1. TiZn2Al5 in C2/m: PBEsol lowest zone-centre optic mode frequency (negative when imaginary) 52.89 cm-1
2. Hf2PtSi2 in Immm: PBEsol lowest zone-centre optic mode frequency (negative when imaginary) 106.0 cm-1
3. GaLaN8Sc6 in C2/m: PET-OMAD-S (machine-learned potential) lowest zone-centre optic mode frequency (negative when imaginary) -226.4 cm-1
4. O3Pb2Zn in P-3m1: SevenNet-0+D3(BJ) (machine-learned potential) lowest zone-centre optic mode frequency (negative when imaginary) -108.3 cm-1
5. Cd2Ga3 in R-3m: MACE-MPA-0 (machine-learned potential) lowest zone-centre optic mode frequency (negative when imaginary) 47.50 cm-1
6. Al6CoNiPt2 in P3m1: MACE-MPA-0 (machine-learned potential) lowest zone-centre optic mode frequency (negative when imaginary) 84.50 cm-1
7. Co3Pd2Pt3 in P3m1: MACE-MPA-0 (machine-learned potential) lowest zone-centre optic mode frequency (negative when imaginary) 30.28 cm-1
8. AuCuFe2O4 in P-6m2: SevenNet-l3i5 (machine-learned potential) lowest zone-centre optic mode frequency (negative when imaginary) 47.62 cm-1
9. MnNi2Pt in P4/mmm: PBEsol lowest zone-centre optic mode frequency (negative when imaginary) 161.2 cm-1
10. Al2InN4Y in P3m1, (0001) plane strained biaxially by -3%: PBEsol lowest zone-centre optic mode frequency (negative when imaginary) 28.90 cm-1
11. GeSiO4 in I41md, -3% biaxial strain in the (001) plane: r²SCAN lowest zone-centre optic mode frequency (negative when imaginary) 188.1 cm-1, mean electronic dielectric constant ε_∞ 3.568, direction-averaged n(0) 1.889, n_e − n_o 0.089
12. HgMgSeTe in Pmm2: PET-OMat-S (machine-learned potential) lowest zone-centre optic mode frequency (negative when imaginary) 28.64 cm-1
13. CrPd2Ag in P4/mmm: r²SCAN lowest zone-centre optic mode frequency (negative when imaginary) 123.1 cm-1
14. CoMn4Ta5 in P4/mmm: MACE-MPA-0 (machine-learned potential) lowest zone-centre optic mode frequency (negative when imaginary) 52.28 cm-1
15. Mg3Y3CuSi2 in P-62m: r²SCAN lowest zone-centre optic mode frequency (negative when imaginary) 116.5 cm-1
16. CrIr6Sc in P4/mmm: SevenNet-l3i5 (machine-learned potential) lowest zone-centre optic mode frequency (negative when imaginary) 84.71 cm-1